Relaxed structures from a DFT study of a Si vacancy near the interface of Si3N4 on Si(001)

They can include metastable forms and reference structures, such as a clean host or a free molecule. Learned potentials proposed many of the starting structures, and made any amorphous part.

A periodic cell (H36N144Si325, charge +1, net moment 1 μB), relaxed in HSE06:
505
Lattice="11.5491 11.5491 0 -11.5491 11.5491 0 0.5542 0.4135 28.1478" pbc="T T T"
Si 6.555 8.942 0.029
N -4.679 15.08 0.033
N 6.869 15.079 0.039
N -0.135 5.013 0.118
Si -4.987 8.943 0.05
N -4.996 10.63 0.138
N 6.544 10.628 0.117
N -0.137 16.557 0.11
H 0.094 5.987 0.268
H 0.087 17.534 0.252
N -7.504 15.497 0.468
N 4.044 15.49 0.47
N -7.395 11.774 0.592
N 4.154 11.765 0.573
Si -1.836 12.001 0.803
Si 9.706 11.996 0.805
Si -1.622 4.553 0.99
Si -1.825 8.469 0.966
Si -1.622 16.098 0.985
Si -1.839 20.014 0.965
Si 2.493 3.465 1.149
Si 2.49 15.01 1.147
Si -9.004 11.518 1.25
Si 2.548 11.517 1.238
Si 5.645 15.348 1.216
Si -5.902 15.35 1.211
Si 2.823 7.721 1.347
Si -5.906 11.409 1.424
Si 5.641 11.406 1.409
Si 2.823 19.271 1.351
Si -6.334 7.831 1.566
Si 5.215 7.83 1.555
Si -1.582 2.363 2.217
Si -1.58 13.914 2.217
Si 2.133 5.657 2.347
Si 2.13 17.206 2.346
Si -1.769 6.391 2.377
Si -1.775 17.936 2.373
Si -5.658 5.803 2.512
Si -1.909 10.203 2.485
Si 9.631 10.199 2.485
Si -5.657 17.353 2.508
Si -9.382 9.634 2.59
Si 2.17 9.637 2.584
Si -5.554 13.466 2.575
Si 5.993 13.46 2.572
Si -9.274 13.357 2.709
Si 2.274 13.352 2.705
Si -5.828 9.674 2.944
Si 5.72 9.676 2.932
Si 0.194 6.053 3.698
Si -3.51 13.71 3.719
Si 8.037 13.707 3.719
Si 0.189 17.603 3.695
Si 0.206 2.151 3.783
Si -3.668 6.049 3.768
Si 0.106 9.882 3.769
Si 0.207 13.699 3.783
Si -3.671 17.597 3.768
Si 0.098 21.426 3.769
Si 3.974 5.77 3.885
Si 3.971 17.315 3.885
Si -3.715 9.844 3.956
Si 7.826 9.846 3.955
Si -7.396 13.477 4.058
Si 4.151 13.477 4.055
Si -7.705 9.731 4.23
Si 3.846 9.733 4.225
Si -3.616 4.077 5.108
Si 0.188 4.109 5.106
Si 0.181 7.921 5.136
Si -3.614 15.627 5.112
Si 0.189 15.66 5.103
Si 0.167 19.467 5.14
Si 0.17 0.226 5.183
Si -3.685 7.879 5.24
Si 7.853 7.88 5.236
Si -3.65 11.821 5.216
Si 0.172 11.776 5.187
Si 7.897 11.82 5.221
Si 3.958 7.695 5.316
Si -7.494 15.476 5.298
Si 4.052 15.473 5.3
Si 3.954 19.239 5.314
Si -7.538 11.67 5.495
Si 4.012 11.672 5.494
Si -1.718 4.059 6.504
Si -1.722 7.845 6.544
Si -1.713 15.612 6.506
Si -1.745 19.394 6.547
Si 2.071 4.031 6.555
Si -5.611 7.83 6.589
Si 2.031 7.844 6.611
Si 5.936 7.836 6.599
Si -1.736 11.735 6.585
Si 9.817 11.734 6.586
Si -5.52 15.582 6.554
Si 2.067 15.579 6.557
Si 6.027 15.577 6.553
Si 2.024 19.387 6.605
Si -9.535 11.748 6.679
Si -5.527 11.733 6.677
Si 6.02 11.738 6.681
Si 2.018 11.757 6.682
Si -1.737 2.157 7.901
Si -1.719 5.937 7.937
Si -1.731 9.767 7.915
Si 9.808 9.767 7.918
Si -1.724 13.708 7.9
Si -1.74 17.489 7.943
Si 2.043 2.152 7.972
Si -5.57 5.926 7.951
Si 2.067 5.927 7.957
Si -5.569 9.748 7.956
Si -9.483 9.76 7.958
Si 2.076 9.772 7.962
Si 5.98 9.759 7.965
Si -5.562 13.696 7.966
Si 2.046 13.706 7.983
Si 5.983 13.698 7.976
Si -5.57 17.478 7.959
Si 2.055 17.476 7.957
Si 0.138 2.153 9.325
Si -3.649 5.943 9.302
Si 0.184 5.912 9.342
Si 4.022 5.955 9.282
Si -3.643 9.723 9.301
Si -7.526 9.764 9.276
Si 0.166 9.76 9.32
Si 4.027 9.783 9.292
Si 7.902 9.756 9.314
Si -7.533 13.698 9.272
Si -3.624 13.711 9.293
Si 0.141 13.708 9.341
Si 4.015 13.706 9.29
Si 7.917 13.707 9.309
Si -3.663 17.486 9.33
Si 0.163 17.481 9.338
Si 4.017 17.495 9.271
Si 0.155 21.276 9.321
Si -3.614 11.724 10.533
Si -7.528 11.723 10.557
Si 0.178 11.732 10.61
Si 4.026 11.738 10.591
Si 7.899 11.741 10.591
Si 11.683 11.712 10.565
Si -3.655 4.069 10.713
Si 4.009 4.057 10.666
Si -3.661 7.819 10.719
Si 0.174 7.834 10.699
Si 4.03 7.856 10.679
Si -3.682 15.592 10.739
Si 0.166 15.612 10.744
Si 4.008 15.619 10.678
Si -3.642 19.395 10.71
Si 0.176 19.369 10.745
Si 4.019 19.387 10.671
Si 0.199 4.033 10.758
Si -5.547 11.742 11.821
Si -9.484 11.729 11.863
Si -1.743 11.669 11.941
Si 2.109 11.771 11.945
Si 5.962 11.786 11.913
Si 5.96 7.872 12.046
Si 9.803 11.671 11.954
Si 5.925 15.638 12.041
Si 2.161 4.037 12.117
Si -1.732 4.057 12.084
Si -5.624 7.817 12.061
Si -1.735 7.769 12.084
Si 2.107 7.865 12.06
Si -5.664 15.585 12.073
Si -1.754 15.62 12.099
Si 2.116 15.642 12.09
Si -1.746 19.337 12.122
Si 2.132 19.384 12.099
Si -5.57 9.869 13.201
Si -1.724 9.749 13.317
Si 2.09 9.871 13.311
Si 6.008 9.891 13.274
Si -9.381 13.548 13.328
Si -5.703 13.553 13.297
Si -1.741 13.595 13.258
Si 9.821 13.598 13.267
Si 2.152 13.669 13.348
Si 5.899 13.683 13.318
Si 2.106 21.423 13.276
Si 9.825 9.773 13.36
Si 2.105 5.973 13.517
Si 5.931 5.956 13.475
Si 5.89 17.482 13.542
Si -1.721 5.904 13.579
Si -1.758 17.459 13.615
Si 2.135 17.504 13.586
Si 4.064 10.133 14.541
Si -7.473 10.378 14.456
Si -3.719 13.569 14.497
Si 7.874 13.554 14.537
Si 0.205 2.025 14.581
Si -3.682 9.659 14.6
Si 0.179 13.582 14.585
Si 7.893 9.75 14.686
Si 0.176 9.777 14.695
Si -7.528 12.914 14.703
Si 0.216 21.356 14.694
Si 4.035 6.246 14.827
Si 4.033 13.816 14.784
Si -3.719 5.811 14.888
Si -3.767 17.379 14.942
Si 0.233 5.928 14.983
Si 0.217 17.492 14.991
Si 4.025 17.625 15.072
Si -3.586 11.657 15.791
Si 4.132 8.346 15.94
Si -7.425 8.503 15.916
Si 0.135 11.724 15.996
Si 7.931 11.722 15.956
Si 11.795 11.748 16.016
Si 0.187 3.79 16.094
Si -3.723 7.823 16.106
Si 4.049 11.903 16.123
Si -3.789 15.23 16.101
Si 0.138 15.345 16.095
Si 7.871 15.275 16.081
Si 7.787 7.87 16.15
Si 0.3 7.986 16.236
Si 0.319 19.569 16.235
Si 3.992 15.434 16.565
Si -7.751 13.671 16.992
H -1.94 9.807 17.111
H 9.625 9.824 17.125
Si -1.739 3.163 17.289
Si -1.791 8.322 17.312
Si -1.819 12.212 17.277
Si 9.807 12.242 17.3
Si -1.8 14.687 17.276
Si -1.781 19.883 17.293
Si -5.6 8.449 17.385
Si 2.363 8.681 17.383
Si 6.074 11.715 17.388
Si 2.023 11.798 17.4
Si 2.381 20.309 17.401
Si 5.915 8.54 17.454
Si -9.466 11.923 17.571
Si 6.167 14.777 17.648
Si -4.887 11.521 17.653
Si -5.386 14.439 17.729
Si 1.797 14.873 17.722
Si 1.679 3.143 17.816
N -5.332 10.007 18.212
N 6.092 10.141 18.168
N 2.121 10.25 18.244
N -9.378 10.318 18.294
N 2.779 7.408 18.509
N 6.293 13.115 18.46
N 1.637 13.2 18.47
N 2.785 19.014 18.507
N 1.307 1.569 18.619
N -5.919 7.314 18.646
N -4.953 12.878 18.643
H -5.203 6.599 18.74
N 5.635 7.359 18.699
N -1.752 3.999 18.881
H 6.42 6.741 18.863
H 0.05 7.182 18.862
H 6.822 10.097 18.888
N -1.771 15.494 18.878
N -4.937 15.695 18.927
N 6.647 15.887 18.95
N 1.318 16.077 18.933
H 0.056 18.77 18.863
N 1.323 4.447 18.968
H -5.296 9.88 19.223
N 4.01 5.041 19.407
Si 4.176 6.78 19.376
N -0.401 9.878 19.43
Si -1.594 11.145 19.417
Si 9.923 11.16 19.45
N 4.003 16.642 19.423
Si 4.166 18.374 19.377
N -0.4 21.459 19.445
Si 1.371 7.32 19.51
Si 1.376 18.907 19.51
Si -1.725 8.721 19.631
Si -1.705 20.265 19.602
Si -3.327 4.069 19.687
Si -3.345 15.557 19.693
Si -0.242 4.224 19.795
Si 1.265 10.142 19.779
Si -0.231 15.779 19.753
Si 1.259 21.726 19.812
Si 0.808 12.92 20.04
N 8.743 10.045 20.085
Si 0.622 1.321 20.204
Si 2.47 4.862 20.249
N -2.762 10.097 20.163
N -0.856 12.431 20.194
Si 6.415 13.25 20.222
Si -6.215 15.754 20.167
Si 5.357 15.845 20.183
Si 2.458 16.445 20.256
Si -5.043 13.172 20.371
H -1.474 13.201 20.418
N 1.661 8.715 20.519
N 10.547 12.333 20.473
N 1.665 20.294 20.528
N 7.811 14.19 20.642
N 0.423 2.909 20.723
H 9.922 13.086 20.748
N -6.439 14.146 20.686
N -3.699 14.163 20.713
N 5.092 14.251 20.697
N 0.516 14.474 20.658
N 1.753 6.312 20.785
N 1.608 11.531 20.792
N 1.757 17.9 20.789
H -7.557 10.227 20.928
H 4.012 10.252 20.877
N -9.996 11.526 20.884
N -2.263 7.768 20.991
H 6.128 8.666 21.048
N -2.238 19.31 20.971
N -3.166 5.065 21.096
N -3.165 16.602 21.07
N 4.164 7.123 21.157
N 4.173 18.729 21.161
N -0.608 5.086 21.287
N -0.601 16.612 21.253
H -5.493 8.463 21.362
Si 2.592 7.696 21.509
N 5.998 12.119 21.505
Si 2.59 19.281 21.52
H -5.018 5.761 21.592
Si -3.197 9.217 21.61
Si 8.359 9.213 21.585
N -5.523 12.078 21.615
N -5.782 16.572 21.628
H -5.017 17.229 21.561
Si -1.961 6.162 21.697
N -4.933 9.236 21.716
N 6.634 9.232 21.726
N 5.773 16.645 21.655
Si -1.952 17.705 21.671
N 3.089 4.339 21.797
N 3.084 15.933 21.805
N -7.562 10.401 21.931
N 4.001 10.403 21.885
Si -0.283 15.044 22.048
Si -3.223 15.172 22.036
Si 8.275 15.165 22.02
Si -0.327 3.527 22.098
Si 4.292 5.661 22.19
Si 2.662 11.475 22.225
Si -6.679 13.307 22.197
Si 4.887 13.341 22.159
Si 4.282 17.25 22.204
Si 5.713 10.58 22.291
Si -8.911 11.465 22.277
N -1.792 2.812 22.416
Si -5.853 10.547 22.36
N -8.389 13.111 22.398
N 3.173 13.127 22.357
N -1.745 14.351 22.409
H 0.046 8.746 22.488
H 0.054 20.304 22.487
Si 2.492 3.099 22.85
H -0.53 11.568 22.814
H 11.018 11.581 22.818
Si 2.513 14.659 22.834
N -0.245 7.951 23.042
N -0.236 19.508 23.039
N 2.412 8.069 23.093
N 2.417 19.63 23.11
N 0.81 3.057 23.245
N -2.577 9.543 23.237
N 8.98 9.547 23.212
N 0.834 14.598 23.219
N -2.275 6.428 23.426
N -2.265 17.972 23.405
N -3.542 15.366 23.732
N 7.968 15.374 23.733
Si -1.729 8.088 23.834
N -9.457 10.834 23.841
N 2.092 10.838 23.789
N -0.66 11.532 23.822
N 10.89 11.535 23.828
N -6.112 13.568 23.84
N 5.441 13.574 23.817
Si -1.727 19.639 23.817
N 4.233 5.924 23.896
Si 1.11 7.42 23.924
N -3.323 12.497 23.883
N 8.221 12.5 23.869
Si -2.432 13.964 23.924
Si 9.085 13.98 23.932
N 4.226 17.497 23.91
Si 1.109 18.972 23.928
N 6.062 10.817 24.001
N 1.371 5.781 24.101
N -5.492 10.803 24.056
N 1.371 17.333 24.095
H 4.434 7.925 24.231
Si -2.318 11.081 24.197
Si 9.229 11.085 24.18
Si 2.666 9.247 24.293
H 4.417 19.454 24.3
Si 2.662 20.792 24.33
N 3.083 3.519 24.381
Si 6.587 12.423 24.449
N 3.094 15.075 24.369
Si -3.163 5.339 24.497
Si -4.959 12.42 24.471
H 0.617 16.822 24.544
Si -3.142 16.885 24.492
H 0.621 5.273 24.56
Si 2.841 5.194 24.748
N -7.255 8.824 24.715
N 4.298 8.827 24.675
Si 2.838 16.746 24.748
Si 0.806 11.544 24.772
Si 0.448 14.296 24.844
Si 0.791 23.091 24.794
Si 0.428 2.746 24.865
N -4.51 6.309 24.904
N -4.502 17.839 24.895
Si 5.497 5.631 25.016
Si 5.494 17.19 25.024
N -1.281 2.53 25.089
N -1.257 14.067 25.086
Si -7.088 14.334 25.086
Si 4.472 14.337 25.071
N 1.402 8.44 25.303
Si -5.995 9.755 25.336
Si 5.557 9.765 25.283
N 1.395 19.977 25.32
N 1.306 13.035 25.53
N -1.456 19.951 25.541
N 1.286 1.486 25.553
N -1.45 8.405 25.553
N -6.319 15.685 25.794
N 5.235 15.688 25.79
N 0.395 4.089 25.922
N -2.745 10.832 25.868
N 8.8 10.831 25.851
N 0.411 15.636 25.905
N -2.431 4.908 26.025
N -2.413 16.452 26.02
N 0.351 10.717 26.144
N 6.575 12.55 26.189
N -4.975 12.551 26.211
N 0.336 22.259 26.159
Si -1.246 3.739 26.268
N -4.57 8.835 26.306
N 6.98 8.833 26.28
Si 0.118 9.043 26.251
Si 8.815 9.221 26.349
N -7.626 13.267 26.327
N 3.932 13.273 26.315
Si -1.228 15.282 26.26
Si 0.106 20.584 26.259
Si 6.766 7.069 26.446
Si -2.728 9.222 26.365
N 2.816 5.334 26.489
Si -4.786 7.07 26.464
N 4.75 10.569 26.519
N 2.819 16.881 26.488
N 5.189 6.515 26.556
N -6.802 10.566 26.564
N 5.187 18.063 26.572
Si 2.315 13.262 26.943
H -7.526 10.038 27.031
H 4.03 10.032 26.98
Si 7.998 11.928 27.033
Si -6.513 12.174 27.022
Si 5.04 12.17 27.002
Si -9.243 13.26 26.957
Si 4.442 5.062 27.071
Si -3.549 11.932 27.051
Si 4.442 16.604 27.074
Si 1.424 4.57 27.172
Si 1.427 16.116 27.167
H -1.315 3.253 27.647
H -1.287 14.803 27.642
Si -2.965 5.089 27.695
N -3.77 6.582 27.714
Si -2.961 16.636 27.686
N -3.767 18.13 27.697
Si 0.45 11.075 27.822
Si 0.444 22.616 27.836
N 2.071 3.18 27.948
N -2.515 12.871 27.913
N 9.031 12.86 27.907
N 2.073 14.726 27.941
N 0.053 9.252 28.017
N -9.519 11.88 28.012
N 2.035 11.883 27.999
N 0.048 20.789 28.026
H -3.173 7.316 28.085
H 2.997 8.32 28.066
N -2.705 8.992 28.07
N 8.838 8.994 28.057
H -3.783 14.528 28.129
H 7.761 14.527 28.128
H -3.173 18.864 28.071
H 3 19.871 28.069
